Calculated properties

Calculations on Y3NiIn3Sn2 [P-62m] with r2SCAN yield an In-site Vzz of -11.1 ×10²¹ V/m², an In-site field-gradient asymmetry parameter of 0.42, a magnitude of e²qQ/h at the In site of 206 MHz, a highest nuclear quadrupole resonance frequency of indium of 33.9 MHz, a Sn-site Vzz of -15.7 ×10²¹ V/m² and a Sn-site field-gradient asymmetry parameter of 0.01.

Calculations on Nb4AuAl [Cmmm, orthorhombic] with r2SCAN yield a L* (CIELAB colour) of 79, a colour parameter a* of 4, a b* (CIELAB color) of 3 and a C*ab of 5.